DFT results

r²SCAN+rVV10 run on C4H4Br4O4Pb3 (No. 60) finished: closest H–C contact distance = 1.09 Å, closest C–O contact distance = 1.26 Å, closest Pb–O contact distance = 2.53 Å, closest H–Br contact distance = 2.74 Å